Calculated properties

Crystal & Space group & System & Theory & Remark & Result \\
\hline
Ni$_2$Zn$_{11}$ & I$\bar{4}$3m & - & rev-vdW-DF2 & - & highest phonon frequency, without LO-TO splitting 235 cm-1; zero-point energy 0.026 eV/atom; vibrational entropy at 298 K per mole of formula units 485.9 J/(mol K) \\
copper & Fm$\bar{3}$m & bound pair of Cu vacancies & DFT (r2SCAN) & not checked against measurements & migration volume -0.8 Å³; Vineyard attempt frequency 41 THz; magnitude of the saddle's imaginary frequency 1.6 THz \\
phosphosilicate glass with one P to eight Si (modelled as Si32P4O74) & - & reaction P-O + H2 → P-H + H-O of one molecule with one P-O bond, at one 1.58 Å bond picked for a low product, with the attacked P bonded to 4 O, and the leaving O to 1 P and 1 Si at an angle of 147° to the bond, at the transition state & r²SCAN+rVV10 & the glass is a bond-switching model; the highest of 2 saddles; the H passes by way of another atom; a higher saddle may lie on the way & Bader charge of the attacked P 3.66 e; Bader charge of the leaving O -1.60 e; Bader charge of the molecule's attacking H -0.41 e; Bader charge of the transferred H 0.44 e \\
a-SiO$_2$ & - & one HF molecule, at the bottleneck of one simulation cell, within a ring of 8 Si and 8 O, centered 2.17 Å from the nearest atom of the unperturbed glass, shortest contact H···O 1.58 Å & transition-state theory on r²SCAN+rVV10 & not checked against measurements; a learned potential made the glass; may hold only below about 10^4 Pa; uncertain by an order of magnitude or more; a real film may be far more permeable & log10 of the permeability in mol/(m s Pa) (that cell's, dilute gas, 25 °C) -15.1 \\
D513 Ni2Al3(11-20) with a flat, clean surface & - & 135 Å² surface cell & DFT (r2SCAN) & - & relaxation of the top interlayer spacing (negative if it contracts) -1.3 % \\
a-InZnO (In:Zn = 1:5) & - & O atom (bonded to 1 In and 3 Zn; 3.17 Å from the defect) at interstitial H (charge -1; as H on metal; nearest metals Zn at 1.7 Å, Zn at 1.7 Å, In at 2.7 Å, In at 3.0 Å and Zn at 3.0 Å) & HSE06 on r²SCAN geometries & such values missed their lab check; a learned potential made the glass; usually not the lowest form at this charge & quadrupole coupling C_Q of ¹⁷O -0.50 MHz \\
amorphous InGaZnO$_4$ & - & O atom (bonded to 2 In, 1 Ga and 1 Zn; 3.78 Å from the defect) at interstitial H (charge +1; as a hydroxyl; nearest metals Zn at 2.2 Å, Ga at 2.4 Å, In at 2.7 Å, Ga at 2.8 Å and In at 2.9 Å) & DFT (r2SCAN) & such values missed their lab check; a learned potential made the glass & quadrupole coupling C_Q of ¹⁷O -3.12 MHz; field-gradient asymmetry η 0.39 \\
amorphous In-Ga-Zn oxide (In:Ga:Zn = 1:3:6) & - & Zn atom (bonded to 4 O at 1.92 to 2.11 Å), defect-free, quenched sample 1 & HSE06 on r²SCAN geometries & such values missed their lab check; a learned potential made the glass & quadrupole coupling C_Q of ⁶⁷Zn 23.0 MHz \\
wurtzite ZnO & - & (0001) film at +2% biaxial strain, uniform polarization reversal through the layered hexagonal structure & RPA@r²SCAN on r²SCAN+rVV10 geometries & not checked against measurements & switching barrier 172.6 meV per formula unit \\
Cu2O & Pn-3m & Mg on Cu's site & hybrid DFT (HSE06) & this method missed its lab check on levels & zero phonon line (hole capture at charge 0) 1.59 eV; relaxation energy (hole capture at charge 0) 0.06 eV; emission peak if radiative (hole capture at charge 0) 1.53 eV; emission width at 300 K (hole capture at charge 0) 0.13 eV \\
gaseous [AlMe2I]2 & - & - & PBE0-D3(BJ) & - & dipole moment 0.00 D; HOMO energy -7.42 eV; computed HOMO-LUMO gap 6.91 eV; zero-point energy 382.2 kJ/mol; standard entropy at 298 K 548 J/(mol K); harmonic wavenumber of the strongest infrared band 719 cm-1 \\
a shorted capacitor of tetragonal (P4mm) PbTiO3 (001) between SrO-ended SrRuO3(001) electrodes & - & 13 cation planes thick, ending in TiO2, cubic perovskite SrRuO3 strained to fit the film, abrupt single-domain model, polarity named as it started & r²SCAN+rVV10 & not checked against measurements; the film lost most of its polarization as it relaxed; sensitive to spin & out-of-plane electric field in the film (negative if it opposes the polarization) -2.3 MV/cm \\
interstitial molecular N$_2$ in amorphous In-Ga-Zn-O with In:Ga:Zn of 1:2:1 & - & relative to N$_2$ gas with E$_F$ at the conduction band minimum, for a void-adjacent site whose q = 0 configuration is molecular N$_2$ with neither N metal-bound & HISS & a learned potential made the glass; not checked against measurements; without dispersion; one site in one model & formation energy (charge 0) 0.75 eV \\
cubic diamond (carbon) & - & Ba substitutional, optimal growth conditions for doping, Ba at -1 eV and C at 0.12 eV on a chemical-potential scale where the pure elements are 0 & r²SCAN with HSE06 band edges & not converged with the cell's size; an unsure finite-size correction; not checked against measurements & formation energy with Fermi level at valence band top (charge +3) 22.70 eV; formation energy with Fermi level at valence band top (charge +2) 22.11 eV \\
dissociation of adsorbed CCHCHC(O)CHC into adsorbed CCHCHCCHC and O on Rh(111) & - & - & RPBE//rev-vdW-DF2 & - & activation barrier from the adsorbed reactant 0.82 eV \\
amorphous In-Ga-Zn-O (In:Ga:Zn = 1:1:4) & - & Ga atom (bonded to 4 O; 3.31 Å from the defect) at an O vacancy (charge 0; the missing O was bonded to 1 In, 1 Ga and 1 Zn; nearest metals Ga at 1.4 Å, Zn at 1.5 Å, In at 2.8 Å, Ga at 3.3 Å and Zn at 3.5 Å) & DFT (r2SCAN) & not checked against measurements; a learned potential made the glass; with the core hole its sign may differ & initial-state Ga 1s binding-energy shift (relative to its element's mean in the defect-free film) -0.05 eV; initial-state Ga 1s binding-energy shift (relative to the same atom without the defect) -0.03 eV \\
gaseous BeF2 & - & - & PBE0-D3(BJ) & - & Be-F distance (centre to ligand) 1.378 Å; intrinsic atomic orbital charge on the central Be 1.74 e; Bader charge on the central Be 1.76 e \\
interstitial O$_2$ in a-In$_2$O$_3$ & - & - & HISS & a learned potential made the glass; not checked against measurements, and a related check on crystals missed & standard deviation over sites beside voids of the effective correlation energy U 0.64 eV \\
wurtzite Al0.75Sc0.25N with Ga on 8.33% of the cation sites & - & (0001) film at -2% biaxial strain, one quasi-random Al32Sc12Ga4N48 cell, uniform polarization reversal through the layered hexagonal structure & DFT (LDA) & - & spontaneous polarization (half the charge switched along c) 130.8 μC/cm² \\
an isolated pair of neutral Li and Mg atoms & - & lowest electronic state found, head-on collision, by centre-of-mass energy & scalar-relativistic CCSD(T) & not checked against measurements & distance of closest approach (at 1000 eV) 0.1891 Å; distance of closest approach (at 3000 eV) 0.0979 Å \\
gaseous CMe4 & - & name: neopentane & B2GP-PLYP-D3(BJ)//ωB97X-D3(BJ) & - & vertical ionization energy 11.18 eV; adiabatic ionization energy 9.93 eV \\
the reaction CH2CHCHC* → CHCHCHC* + H* on Al-terminated RuAl(100) & - & - & rev-vdW-DF2 & not checked against measurements & reaction energy (each species adsorbed separately) 0.55 eV \\
surface reaction AlCl3* → AlCl2* + Cl* on the Al-terminated γ-TiAl(110) surface & - & - & harmonic transition-state theory on rev-vdW-DF2 & this method missed its lab check on barriers & log10 of the forward rate constant in s⁻¹ (200 °C) 10.5; log10 of the forward rate constant in s⁻¹ (300 °C) 10.9; log10 of the forward rate constant in s⁻¹ (400 °C) 11.2; log10 of the backward rate constant in s⁻¹ (300 °C, per site at unit coverages) 11.7; log10 of the reaction probability per collision from the gas (300 °C) 0.0 \\
gas-phase reaction MoOCl4 + Si(CH3)(OSiH3)3 → MoO(CH3)Cl3 + SiCl(OSiH3)3 & - & second reactant: a molecular model of a methyl; surface modeled: a low-k organosilicate & CCSD(T)//ωB97X-D3(BJ) & not checked against measurements & reaction enthalpy at 298 K -10.0 kJ/mol \\